DFT results

Cu₆InO₈ (I4/mmm), S_{O}, on 1 of 16 sublattice sites; SCAN+rVV10; density of states within about 0.4 eV of the Fermi energy: 0.431 states/eV per atom
Ti₂WAl (Fm-3m); HSE06; density of states within about 0.4 eV of the Fermi energy: 0.507 states/eV per atom
ScNbP (Pnma); r2SCAN; density of states within about 0.4 eV of the Fermi energy: 0.442 states/eV per atom
NbMo3WAl (Cm); HSE12s; density of states within about 0.4 eV of the Fermi energy: 0.524 states/eV per atom; mixing enthalpy with respect to C2/m Mo₄WAl and C2/m Nb₄WAl: -4.395 meV atom⁻¹
D019 Fe₃Ga, Hg_{Ga}, on 1 of 6 sublattice sites; PBEsol; density of states within about 0.4 eV of the Fermi energy: 0.863 states/eV per atom; DOS spin polarization near EF: -7.08 %; total spin magnetic moment of the cell: 39.04 Bohr magnetons; largest single-site spin moment (m_max): 2.244 Bohr magnetons
Ta₂Sn (I4/mmm); vdW-DF-cx; density of states within about 0.4 eV of the Fermi energy: 0.494 states/eV per atom
Hf2Zr2S5Te3 (P1), neutral S vacancy (site 2 of 5), 24-atom cell; r2SCAN+rVV10+SOC; density of states within about 0.4 eV of the Fermi energy: 0.380 states/eV per atom
LaYSeS (R3m); N12-SX; density of states within about 0.4 eV of the Fermi energy: 0.337 states/eV per atom
ordered Ge₃.₅Si₂.₅C (R3m), Ga_{Ge} (site 7 of 7), on 1 of 21 sublattice sites; HSE06; density of states within about 0.4 eV of the Fermi energy: 0.070 states/eV per atom
CoNi₄Si₁₀ (C2/m), neutral Co_{Si} (site 3 of 5), 45-atom supercell; PBEsol; density of states within about 0.4 eV of the Fermi energy: 0.310 states/eV per atom; DOS spin polarization near EF: -9.57 %; total spin magnetic moment of the cell: 1.197 Bohr magnetons; largest single-site spin moment (m_max): 0.877 Bohr magnetons
Nb₄InGaB₂ (P-6m2), Ge_{Ga}, on 1 of 4 sublattice sites; PBEsol; density of states within about 0.4 eV of the Fermi energy: 0.344 states/eV per atom
Sc₂AuAl₃ (R-3m); HSE06; density of states within about 0.4 eV of the Fermi energy: 0.561 states/eV per atom